| Formula | Method | Result |
|---|---|---|
| lead jump along the O–Ge–O linkage, where germanium replaces Si⁴⁺, around site 1 in model A of the Si(111)–SiO₂ interface (Si–O–Si bond angles 117° and 117°) | HSE06 (VASP, on relaxed structures, arrangements: 3) | energy of formation relative to the atom in the silicon crystal 0.7 eV |
| O hopping along Si⁰-Si¹⁺-O at a Si(111)/SiO2 interface, model E (entry 21: Si-Si 2.38 Å, Si-O-Si 127°) at -1.5% strain with charge +1 | r2SCAN (VASP, relaxed, arrangements: 3) | E_final − E_initial for the jump 5.32 eV |
| oxygen on a monolayer of Mo on Au(111) | PET-MAD (a learned potential) | O chemisorption energy at 1/4 ML -6.30 eV; incremental adsorption energy of O from 1/4 to 1/2 ML coverage -5.45 eV; oxygen adsorption energy for the coverage step from 1/2 to 1 ML -4.72 eV; vertical vibrational frequency of oxygen at a coverage of 1/4 monolayer 503 1/cm |
| a (11-21) grain boundary in Ru | r2SCAN (our DFT code, on a learned potential's structure, mesh ang: 45) | interfacial energy of the grain boundary 1.02 J m-2 |